Simulation summary

We ran rev-vdW-DF2 on alpha-elemental nitrogen (#205) and found that its structural energy difference relative to the Immm form is -2.63 meV/atom.